First-principles data

TiIrCoAl (F-43m, cubic) was studied in hybrid DFT (HSE06), where its electronic density of states near the Fermi level (within about 0.2 eV) equals 0.198 states/eV per atom, its spin polarization near the Fermi level equals 100 %, its shear modulus (VRH average) equals 112.4 GPa, its modulus of elasticity (Hill average) equals 284.0 GPa, its elastic constant C11 equals 303.7 GPa and its elastic constant C12 equals 148.0 GPa.
Within r²SCAN+D3(BJ), Zr2SSeTe2 (P3m1, trigonal) (+0.5% uniaxial strain along [11-20]) is found to have an electronic density of states near the Fermi level (within about 0.2 eV) of 0.118 states/eV per atom, an E_strain of 0.158 meV/atom and a σ_uniaxial (tensile > 0) of 0.422 GPa.
HfTi2Ru (P4/mmm, tetragonal) was studied in HISS, where its electronic density of states near the Fermi level (within about 0.2 eV) equals 0.789 states/eV per atom and its Fermi-surface average of v_F equals 3.486 10⁵ m/s.
Zn7Al (Fm-3m, cubic) was studied in hybrid DFT (HSE06), where its electronic density of states near the Fermi level (within about 0.2 eV) equals 0.298 states/eV per atom.
Within DFT (r2SCAN), AgAl4 (R-3m, rhombohedral) is found to have an electronic density of states near the Fermi level (within about 0.2 eV) of 0.291 states/eV per atom, a direction-averaged Drude plasma frequency of 8.726 eV, a Drude plasma frequency for light polarized in the basal plane of 8.837 eV, a Drude plasma energy ħω_p along the c axis of 8.500 eV, an orientationally averaged ρλ figure of merit of 8.423 10⁻¹⁶ Ω m² and a basal-plane ρλ of 8.295 10⁻¹⁶ Ω m².
Y2MoAl3 (R-3m) (on the lattice of Sc2MoAl3) was studied in hybrid DFT (HSE06), where its electronic density of states near the Fermi level (within about 0.2 eV) equals 0.508 states/eV per atom.
MnInSn (I4mm) was studied in hybrid DFT (HSE06), where its electronic density of states near the Fermi level (within about 0.2 eV) equals 0.393 states/eV per atom, its spin polarization near the Fermi level equals -11.47 % and its largest atomic spin magnetic moment equals 4.438 Bohr magnetons.
Within hybrid DFT (HSE06), Sc3AlC (P6_3/mmc, hexagonal) (on the lattice of Sc3AlO) is found to have an electronic density of states near the Fermi level (within about 0.2 eV) of 0.176 states/eV per atom.
Y2ZnPd3 (R-3m, rhombohedral) was studied in HISS, where its electronic density of states near the Fermi level (within about 0.2 eV) equals 0.404 states/eV per atom.
Within AM05, Hf2Si (I4/mcm, tetragonal) (+2% uniaxial strain along [110]) is found to have an electronic density of states near the Fermi level (within about 0.2 eV) of 0.398 states/eV per atom, an E_strain of 5.244 meV/atom and a σ_uniaxial (tensile > 0) of 4.614 GPa.
Within WC, TaV2MoSe6 (R3, rhombohedral) (at 5 GPa) (remark: doubtful) is found to have an electronic density of states near the Fermi level (within about 0.2 eV) of 0.566 states/eV per atom, a spin polarization near the Fermi level of 19.46 % and a largest atomic spin magnetic moment of 1.615 Bohr magnetons.
Zr2FeZn (P4/mmm, tetragonal) was studied in DFT (r2SCAN), where its electronic density of states near the Fermi level (within about 0.2 eV) equals 0.695 states/eV per atom, its Fermi-surface average of v_F equals 3.133 10⁵ m/s, its spin polarization near the Fermi level equals -2.43 %, its shear modulus (VRH average) equals 36.82 GPa, its modulus of elasticity (Hill average) equals 99.15 GPa and its elastic constant C11 equals 168.2 GPa.
ScNbMoGa (P4mm, tetragonal) (+1% biaxial strain in the (110) plane, other dimensions held) was studied in r²SCAN+rVV10, where its electronic density of states near the Fermi level (within about 0.2 eV) equals 0.656 states/eV per atom, its Fermi-surface average of v_F equals 3.351 10⁵ m/s, its E_strain equals 3.073 meV/atom and its mean in-plane stress (negative in compression) equals 2.821 GPa.
Ru3Ir (Pmm2, orthorhombic) (on the lattice of Ru3Ni) was studied in DFT (LDA), where its electronic density of states near the Fermi level (within about 0.2 eV) equals 0.690 states/eV per atom and its Fermi-surface average of v_F equals 6.617 10⁵ m/s.
Ag2Ni3In (R-3m) was studied in DFT (r2SCAN), where its electronic density of states near the Fermi level (within about 0.2 eV) equals 0.746 states/eV per atom, its direction-averaged Drude plasma frequency equals 4.041 eV, its Drude plasma frequency for light polarized in the basal plane equals 4.161 eV, its Drude plasma energy ħω_p along the c axis equals 3.788 eV, its orientationally averaged ρλ figure of merit equals 11.05 10⁻¹⁶ Ω m² and its basal-plane ρλ equals 10.30 10⁻¹⁶ Ω m².
Within r²SCAN+rVV10, Rh2AuGe (P4/mmm, tetragonal) is found to have an electronic density of states near the Fermi level (within about 0.2 eV) of 0.616 states/eV per atom and a Fermi-surface average of v_F of 3.196 10⁵ m/s.
Within r²SCAN+D3(BJ)-ATM, B2 VRu (+1% biaxial strain in the (110) plane) is found to have an electronic density of states near the Fermi level (within about 0.2 eV) of 1.545 states/eV per atom, a Fermi-surface average of v_F of 3.127 10⁵ m/s, an E_strain of 3.328 meV/atom and a mean in-plane stress (negative in compression) of 3.788 GPa.
Zr4P2Se3S (Pm) (-2.25% uniaxial strain along [100], other dimensions held) was studied in r²SCAN+D3(BJ) (remark: doubtful), where its electronic density of states near the Fermi level (within about 0.2 eV) equals 0.324 states/eV per atom.
Hf4C2SbP (P-6m2, hexagonal) was studied in DFT-PBEsol, where its electronic density of states near the Fermi level (within about 0.2 eV) equals 0.433 states/eV per atom, its shear modulus (VRH average) equals 92.60 GPa, its modulus of elasticity (Hill average) equals 235.2 GPa, its elastic constant C11 equals 254.0 GPa, its elastic constant C12 equals 122.2 GPa and its elastic constant C13 equals 118.0 GPa.
Cu2ZnGeSe2Te2 (Fmm2, orthorhombic) (on the lattice of Cu2CdGeSe2Te2) was studied in DFT (r2SCAN), where its electronic density of states near the Fermi level (within about 0.2 eV) equals 0.095 states/eV per atom.
Within HISS+SOC, ScYInGa (P4mm) is found to have an electronic density of states near the Fermi level (within about 0.2 eV) of 0.442 states/eV per atom and a Fermi-surface average of v_F of 5.059 10⁵ m/s.
Within HSE03, Au2PdSn (R3m, rhombohedral) (on the lattice of Au2CuSn) is found to have an electronic density of states near the Fermi level (within about 0.2 eV) of 0.326 states/eV per atom and a Fermi-surface average of v_F of 9.886 10⁵ m/s.
Within DFT-PBEsol, NbMo2Si6 (C222, orthorhombic) is found to have an electronic density of states near the Fermi level (within about 0.2 eV) of 0.280 states/eV per atom, a shear modulus (VRH average) of 160.1 GPa, a modulus of elasticity (Hill average) of 382.6 GPa, a polycrystalline Poisson's ratio ν (Hill average) of 0.195, a v_L (polycrystal) of 8.284 km s⁻¹ and a transverse wave speed c_T in a polycrystalline solid of 5.101 km s⁻¹.
Within DFT (r2SCAN), VMoSi (Ima2) is found to have an electronic density of states near the Fermi level (within about 0.2 eV) of 0.831 states/eV per atom, a direction-averaged Drude plasma frequency of 3.709 eV and an orientationally averaged ρλ figure of merit of 11.99 10⁻¹⁶ Ω m².
Ru2O5 (C2/m, monoclinic) was studied in DFT (LDA), where its electronic density of states near the Fermi level (within about 0.2 eV) equals 0.393 states/eV per atom.
Within r²SCAN+SOC, HfTa2 (P6/mmm, hexagonal) is found to have an electronic density of states near the Fermi level (within about 0.2 eV) of 1.052 states/eV per atom and a Fermi-surface average of v_F of 3.660 10⁵ m/s.
Within DFT-PBEsol, LaRh2Ge2 (I4/mmm, tetragonal) is found to have an electronic density of states near the Fermi level (within about 0.2 eV) of 0.538 states/eV per atom, a direction-averaged Drude plasma frequency of 3.984 eV, a Drude plasma frequency for light polarized in the basal plane of 3.187 eV, a Drude plasma energy ħω_p along the c axis of 5.226 eV, an orientationally averaged ρλ figure of merit of 15.71 10⁻¹⁶ Ω m² and a basal-plane ρλ of 21.64 10⁻¹⁶ Ω m².
Within optB88-vdW, 3R-TaS2 (R3m, rhombohedral) (+2% biaxial strain in the (0001) plane, other dimensions held) is found to have an electronic density of states near the Fermi level (within about 0.2 eV) of 0.876 states/eV per atom, a Fermi-surface average of v_F of 2.285 10⁵ m/s, an E_strain of 11.87 meV/atom and a mean in-plane stress (negative in compression) of 4.815 GPa.
Within DFT-PBEsol, Ni2Co3Pd (P-6m2, hexagonal) (-1.5% biaxial strain in the (11-20) plane) is found to have an electronic density of states near the Fermi level (within about 0.2 eV) of 1.029 states/eV per atom, a spin polarization near the Fermi level of -69.11 %, a largest atomic spin magnetic moment of 1.796 Bohr magnetons, an E_strain of 6.536 meV/atom and a mean in-plane stress (negative in compression) of -6.103 GPa.
Within rev-vdW-DF2, AgTi4SnC2 (P-6m2, hexagonal) is found to have an electronic density of states near the Fermi level (within about 0.2 eV) of 0.629 states/eV per atom.
ReMn2Ga (Fm-3m) was studied in DFT (r2SCAN) (remark: doubtful: the cells may be in different spin or electronic states, so their differences needn't come from the stated change), where its electronic density of states near the Fermi level (within about 0.2 eV) equals 0.518 states/eV per atom and its Fermi-surface average of v_F equals 2.709 10⁵ m/s.
RuPt (P4/mmm) was studied in DFT (LDA), where its electronic density of states near the Fermi level (within about 0.2 eV) equals 1.316 states/eV per atom and its Fermi-surface average of v_F equals 5.125 10⁵ m/s.